Calculated properties

According to RPBE at r²SCAN's lattice, a N–vacancy defect pair (N_{C}–V_{C}) in 4H-silicon carbide (4H polytype, charge -1, Cs symmetry, atom: the defect's N, with 3 Si as neighbours) has an ω_E (stiffest axis, all other atoms clamped) of 699 cm^-1.
At the r²SCAN level, a Si–Zr defect pair (Si_{Hf}–Zr_{Hf}) in polar orthorhombic hafnium oxide (Pca2_1) (charge -2, C1 symmetry, atom: the defect's Si, with 3 O as neighbours) shows an ω_E (stiffest axis, all other atoms clamped) of 428 cm^-1, a ν̃_E (intermediate-stiffness axis, all other atoms fixed) of 387 cm^-1 and a ν̃_E (softest axis, all other atoms fixed) of 349 cm^-1.